## gamma-MnO2 (C2/m, No. 12)
r2SCAN+U results
hole effective mass at 20° from the normal to the bc plane: 1.9 mₑ
effective hole mass parallel to b: 3.7 mₑ
valence-band hole effective mass at an angle of 20° to c: 5.4 mₑ

## AgCrO4 (C2/m)
r2SCAN+rVV10 results
hole effective mass at 18° from the a axis: 5.9 mₑ
hole effective mass at 18° from the normal to the ab plane: 6.5 mₑ
effective hole mass parallel to b: 6.8 mₑ

## cubic Ba2O6ScTe (Fm-3m, No. 225)
DFT-r2SCAN results
volume-normalised absorption cross-section of a small spherical particle in water over 400–700 nm: 0.52 μm²/μm³
volume-normalised absorption cross-section of a small spherical particle in water over 700–1350 nm: 3.6 μm²/μm³

## pyrite-type MgTe2
r2SCAN+rVV10 results
EFG tensor eigenvalue V_zz for Mg: 0.22 ×10²¹ V/m²
asymmetry parameter η of the Mg EFG tensor: 0.00
modulus of the magnesium nuclear quadrupole coupling e²Qq/h: 1.04 MHz
Mg NQR frequency ν_NQR (highest line): 0.311 MHz
EFG tensor eigenvalue V_zz for Te: 72.5 ×10²¹ V/m²
asymmetry parameter η of the Te EFG tensor: 0.00

## monoclinic Ce2K3PaS6 (C2/m, No. 12)
r2SCAN+rVV10 results
V/N: 27.4 Å³/atom

## tetragonal Cs2I5TeU (I4mm, No. 107)
r2SCAN+U results
shortest U–Te distance: 2.83 angstrom
shortest U–I distance: 3.00 angstrom
shortest Cs–I distance: 4.21 angstrom

## rhombohedral AgNi8Y3 (R3m, No. 160)
DFT-r2SCAN results
formation energy per atom: -0.32 eV atom⁻¹

## rhombohedral AsS4Sc8Se3 (R-3m, No. 166)
DFT-r2SCAN results
plasma frequency: 3.65 eV
root-mean-square Fermi velocity: 4.47 ×10⁵ m/s
product of electrical resistivity ρ and carrier mean free path λ: 18.1 ×10⁻¹⁶ Ω m²
lowest plasma frequency ω_p: 3.14 eV
plasma frequency along the direction where it is highest: 3.89 eV
best-axis ρλ: 16.2 ×10⁻¹⁶ Ω m²

## cubic F6NiTh (Fm-3m, No. 225)
r2SCAN+U results
formation energy per atom: -3.55 eV atom⁻¹

## orthorhombic Al2BaSi2 (Cmcm, No. 63)
DFT-r2SCAN results
average partial charge on barium by Bader partitioning: 1.27 e
average partial charge on aluminum by Bader partitioning: 1.08 e
average partial charge on silicon by Bader partitioning: -1.71 e

## monoclinic Cl6CsMgV (C2, No. 5)
r2SCAN+U+rVV10 results
V/N: 30.0 Å³/atom

## monoclinic AlY5 (C2/m, No. 12)
DFT-r2SCAN results
remark: metallic, and in good metals electrons carry most of the heat
B/G ratio: 1.59
speed of longitudinal sound waves: 4.37 km/s
v_t: 2.56 km/s
mean sound velocity v_m: 2.84 km/s
Debye characteristic temperature: 271 K
minimum lattice thermal conductivity: 0.54 W m-1 K-1